Calculated properties

## Ta2W3N5 (space group Cm), +3% biaxial strain in the (010) plane
DFT-PBEsol results
density of states within about 0.2 eV of the Fermi level: 0.434 states/eV per atom
energy relative to the unstrained cell: 44.68 meV/atom
mean in-plane stress, positive in tension: 22.11 GPa

## HfVPtSe6 (space group P3m1)
DFT-r2SCAN results
density of states within about 0.2 eV of the Fermi level: 0.294 states/eV per atom
spin polarisation near the Fermi level: 70.94 %
largest spin moment on one atom: 1.612 μB

## FeCo (space group Pm-3m)
LDA (VWN) results
density of states within about 0.2 eV of the Fermi level: 0.807 states/eV per atom
spin polarisation near the Fermi level: -68.00 %
largest spin moment on one atom: 2.644 μB
observed: ordered moment = 2.9 μB (for Fe)

## Ru2Ni (space group C2/m)
RPBE results
density of states within about 0.2 eV of the Fermi level: 1.196 states/eV per atom

## TiMo7 (space group P2/m), +5.4% shear strain between [100] and [010]
AM05 results
density of states within about 0.2 eV of the Fermi level: 0.543 states/eV per atom
energy relative to the unstrained cell: 18.41 meV/atom
shear stress: 6.934 GPa

## dicobalt phosphide (Co2P) (space group Fm-3m), on the lattice of Ir2P
DFT (LDA) results
density of states within about 0.2 eV of the Fermi level: 0.925 states/eV per atom
mean Fermi velocity: 3.206 10⁵ m/s
shear modulus (Hill average): 57.39 GPa
Young's modulus (Hill average): 132.6 GPa
elastic constant C11: 180.0 GPa
elastic constant C12: 6.09 GPa

## Ni2CuAl3 (space group P4mm)
PW91 results
density of states within about 0.2 eV of the Fermi level: 0.357 states/eV per atom

## titanium monosilicide (TiSi) (space group Cmmm), -1% uniaxial strain along [001]
r²SCAN+rVV10 results
density of states within about 0.2 eV of the Fermi level: 0.511 states/eV per atom
energy relative to the unstrained cell: 0.992 meV/atom
uniaxial stress, positive in tension: -2.147 GPa

## Ga5P2Bi3 (space group Imm2), -3% biaxial strain in the (100) plane
WC results
remark: doubtful: the k-mesh, or the interpolation on it, may be too coarse
density of states within about 0.2 eV of the Fermi level: 0.070 states/eV per atom

## Hf2TiCrN4 (space group P2/m), -1.5% biaxial strain in the (100) plane
DFT-PBEsol results
density of states within about 0.2 eV of the Fermi level: 0.405 states/eV per atom
spin polarisation near the Fermi level: -16.82 %
largest spin moment on one atom: 1.446 μB

## TiNbSi4 (space group F222)
DFT-PBE results
density of states within about 0.2 eV of the Fermi level: 0.257 states/eV per atom

## CuBi (space group R-3m), on the lattice of CuIn
rSCAN results
density of states within about 0.2 eV of the Fermi level: 0.313 states/eV per atom
mean Fermi velocity: 13.75 10⁵ m/s

## Ag4CuNiSn2 (space group Pm)
DFT-PBE results
density of states within about 0.2 eV of the Fermi level: 0.352 states/eV per atom

## rutile tantalum dioxide (space group P42/mnm), at 3 GPa
rSCAN results
density of states within about 0.2 eV of the Fermi level: 0.368 states/eV per atom

## zirconium disilicide (ZrSi2) (space group Fddd)
DFT-PBE results
density of states within about 0.2 eV of the Fermi level: 0.323 states/eV per atom

## CrCoNi2B4 (space group Pm), -0.75% biaxial strain in the (001) plane
DFT (LDA) results
density of states within about 0.2 eV of the Fermi level: 0.536 states/eV per atom

## D022 NbPd3 (space group I4/mmm), -1.6% biaxial strain in the (100) plane
DFT-PBE results
density of states within about 0.2 eV of the Fermi level: 0.492 states/eV per atom
mean Fermi velocity: 4.424 10⁵ m/s
energy relative to the unstrained cell: 6.173 meV/atom
mean in-plane stress, positive in tension: -4.050 GPa

## SrGa2Al2 (space group Imm2)
DFT-PBE results
density of states within about 0.2 eV of the Fermi level: 0.235 states/eV per atom

## FeCoNi (space group Imm2), +3% biaxial strain in the (001) plane
DFT-PBE results
density of states within about 0.2 eV of the Fermi level: 1.234 states/eV per atom
mean Fermi velocity: 2.358 10⁵ m/s
spin polarisation near the Fermi level: -74.37 %
largest spin moment on one atom: 2.658 μB
energy relative to the unstrained cell: 21.48 meV/atom
mean in-plane stress, positive in tension: 9.946 GPa

## FeMoSi2 (space group P21)
DFT-PBE results
density of states within about 0.2 eV of the Fermi level: 0.756 states/eV per atom
spin polarisation near the Fermi level: 0.61 %
largest spin moment on one atom: 0.644 μB

## TiWRu2 (space group P4/mmm)
DFT-PBE results
density of states within about 0.2 eV of the Fermi level: 0.718 states/eV per atom
mean Fermi velocity: 4.496 10⁵ m/s

## HfZr2Nb2N5 (space group R3m), +1.6% biaxial strain in the (0001) plane, other dimensions held
revTPSS results
density of states within about 0.2 eV of the Fermi level: 0.363 states/eV per atom

## ordered W0.25Mo0.75N (space group C2/m)
DFT-PBE results
density of states within about 0.2 eV of the Fermi level: 0.464 states/eV per atom
shear modulus (Hill average): 228.1 GPa
Young's modulus (Hill average): 563.9 GPa

## IrCo3 (space group P-6m2), +2% biaxial strain in the (0001) plane, other dimensions held
DFT (LDA) results
density of states within about 0.2 eV of the Fermi level: 1.375 states/eV per atom
mean Fermi velocity: 2.528 10⁵ m/s
spin polarisation near the Fermi level: 2.48 %
largest spin moment on one atom: 1.646 μB

## Zr2GeSi3 (space group C2)
DFT-PBEsol results
density of states within about 0.2 eV of the Fermi level: 0.328 states/eV per atom

## Mn5FeSn2 (space group Amm2), at 5 GPa
DFT-r2SCAN results
density of states within about 0.2 eV of the Fermi level: 0.846 states/eV per atom
spin polarisation near the Fermi level: 2.79 %
largest spin moment on one atom: 2.494 μB

## Ru3Ni (space group Pmmm)
rev-vdW-DF2 results
density of states within about 0.2 eV of the Fermi level: 1.251 states/eV per atom
mean Fermi velocity: 3.683 10⁵ m/s

## dicalcium germanide (Ca2Ge) (space group P63/mmc)
PW91 results
density of states within about 0.2 eV of the Fermi level: 0.084 states/eV per atom

## CrMoO6 (space group P4/mmm), at 7.5 GPa
DFT (LDA) results
remark: doubtful
density of states within about 0.2 eV of the Fermi level: 0.443 states/eV per atom

## Ca2Pb3Sn3 (space group P-4m2), +0.75% biaxial strain in the (001) plane
DFT-PBEsol results
remark: doubtful
density of states within about 0.2 eV of the Fermi level: 0.428 states/eV per atom

## Ta2W2Mo (space group I4mm)
DFT-PBE results
density of states within about 0.2 eV of the Fermi level: 0.516 states/eV per atom

## Cu3Sn (space group P63/mmc), +3% uniaxial strain along [1-100]
DFT-PBEsol results
density of states within about 0.2 eV of the Fermi level: 0.275 states/eV per atom
uniaxial stress, positive in tension: 2.372 GPa